First-principles data

fluorite-type SrCl2 (Fm-3m) | PET-OMAD-S+D3(BJ) (machine-learned potential) | formation energy -2.69 eV per atom [expt.: formation enthalpy -197.8 kcal/mol]
KCO2H (Cmcm, no. 63), -2% biaxial strain in the (100) plane | HSE06 | calculated minimum vertical band gap 6.260 eV | median photon energy of the optical transitions 14.83 eV | energy relative to the unstrained structure 1.646 meV per atom | mean in-plane stress (negative in compression) -0.721 GPa